First-principles data

DFT-PBEsol run on hexagonal cobalt in #194, under uniaxial strain perpendicular to (112̄0), in-plane lattice parameters fixed finished: deformation energy ΔE at 1.2% strain in tension = 1.9 meV atom⁻¹, deformation energy ΔE at 3% strain in tension = 11.1 meV atom⁻¹, deformation energy ΔE at 6% strain in tension = 39.9 meV atom⁻¹, deformation energy ΔE at 9% strain in tension = 80.9 meV atom⁻¹
rev-vdW-DF2 run on Cu(110) (clean surface), ordered monolayer of the amine C18H39N (R-NH2 → RNH2*, R = octadecyl) (remark: this kind of calculation missed its lab check) finished: most stable coverage by energy per molecule (among 3.72, 4.46 and 5.58) = 4.46 molecules/nm²